[r²SCAN] Ta₂Nb₃Au (P4/mmm, No. 123): maximum ρλ over the transport axes = 15.2 ×10⁻¹⁶ Ω m²
[r²SCAN] ThCr2Si2-type SrPd2Sb2 (I4/mmm): maximum ρλ over the transport axes = 18.3 ×10⁻¹⁶ Ω m²
[r²SCAN] Ac2Fe3CoSi4 (P-4m2): maximum ρλ over the transport axes = 37.6 ×10⁻¹⁶ Ω m²
[r²SCAN] Mg4NiGa (I4/mcm): maximum ρλ over the transport axes = 14.4 ×10⁻¹⁶ Ω m²
[r²SCAN] Hf2Ti3Sb2 (C2/m): maximum ρλ over the transport axes = 55.9 ×10⁻¹⁶ Ω m²
[r²SCAN] Nb₄NiGe (P4/mcc, No. 124): maximum ρλ over the transport axes = 24.4 ×10⁻¹⁶ Ω m²
[r²SCAN] BaLa2Pt9 (R-3m): maximum ρλ over the transport axes = 32.7 ×10⁻¹⁶ Ω m²
[r2SCAN+rVV10] Y6SnTe3Se2 (C2/m): maximum ρλ over the transport axes = 31.3 ×10⁻¹⁶ Ω m²
[r²SCAN] CePd2GeSi (I4mm): maximum ρλ over the transport axes = 20.0 ×10⁻¹⁶ Ω m²
[r²SCAN] Mg2HfZr (P4mm): maximum ρλ over the transport axes = 34.6 ×10⁻¹⁶ Ω m²
[r²SCAN] Ti₃Nb₂Rh (Cmmm, No. 65): maximum ρλ over the transport axes = 11.1 ×10⁻¹⁶ Ω m²
[r²SCAN] ZrMn₂ (R3̄m, No. 166): maximum ρλ over the transport axes = 15.0 ×10⁻¹⁶ Ω m², degree of spin polarization of the current = 41 %
[r²SCAN] Zr3Te (I-4): maximum ρλ over the transport axes = 53.9 ×10⁻¹⁶ Ω m²
[r²SCAN] Sr₃PtAg (Cmmm, No. 65): maximum ρλ over the transport axes = 82.9 ×10⁻¹⁶ Ω m²
[r2SCAN+rVV10] YScSbSe (R3m, No. 160): maximum ρλ over the transport axes = 43.3 ×10⁻¹⁶ Ω m², degree of spin polarization of the current = -4 %
[r²SCAN] ScPd8Sn2 (Immm): maximum ρλ over the transport axes = 22.4 ×10⁻¹⁶ Ω m²